Simulation summary

| compound | space group | case | method | cutoff frequency for 50% of the phonon heat transport in 100 nm grains [cm⁻¹] | cutoff frequency for 90% of the phonon heat transport in 100 nm grains [cm⁻¹] |
|---|---|---|---|---|---|
| orthorhombic ZnCl2 | - | calculated at 300 K | r2SCAN+rVV10 | 37 | 90 |
| Cs3TaSe4 | Pnma, no. 62 | calculated at 300 K | r2SCAN+rVV10 | 22 | 66 |
| EuMg2Sb2 | P-3m1, no. 164 | calculated at 600 K | r2SCAN+rVV10 | 57 | 97 |
| α-PrB3O6 | - | calculated at 600 K | r2SCAN | 129 | 825 |
| Nd2WO6 | P212121 | at 600 K | r2SCAN | 47 | 138 |
| RbPt(SO4)2 | P-1, no. 2 | calculated at 600 K | r2SCAN | 51 | 538 |
| Lu2MnS4 thiospinel | - | calculated at 300 K | r2SCAN | 48 | 101 |
| LuNiO3 | P21/c, no. 14 | calculated at 300 K | r2SCAN+U | 74 | 273 |
| CuO | P42/mmc, no. 131 | calculated at 300 K | r2SCAN | 108 | 234 |
| K2MnTe2 | Ibam, no. 72 | calculated at 300 K | r2SCAN+rVV10 | 31 | 88 |
| ZrSnO4 | C2/c, no. 15 | calculated at 600 K | r2SCAN | 95 | 384 |
| BiCuZrS4 | Imma, no. 74 | calculated at 300 K | r2SCAN | 40 | 160 |
| CaMg2Se3 | Immm, no. 71 | calculated at 300 K | r2SCAN | 85 | 175 |
| V(SeO3)2 | P21/c | at 300 K | r2SCAN+U | 61 | 239 |
| Ca2CuO2Br2 | I4/mmm, no. 139 | calculated at 300 K | r2SCAN+rVV10 | 84 | 304 |
| Ag2MgSiS4 | I-42m, no. 121 | calculated at 300 K | r2SCAN | 82 | 263 |
| Gd2Ti4O11 | C2/c, no. 15 | calculated at 600 K | r2SCAN | 60 | 319 |
| YAuGeS3 | Pnma, no. 62 | calculated at 300 K | r2SCAN | 56 | 226 |
| SrAg2SnSe2S2 | C2, no. 5 | calculated at 300 K | r2SCAN+rVV10 | 31 | 114 |
| calcium-ferrite-type CaGa2O4 | - | calculated at 300 K | r2SCAN | 116 | 266 |
| YScOSe2 | P4/nmm, no. 129 | calculated at 600 K | r2SCAN | 97 | 433 |
| K2Li14Zr3O14 | Immm | at 300 K | r2SCAN | 70 | 322 |
| Ba2ScAlTe5 | Cmc21, no. 36 | calculated at 300 K | r2SCAN+rVV10 | 42 | 105 |
| MgGa2S4 | R-3m, no. 166 | calculated at 300 K | r2SCAN+rVV10 | 92 | 147 |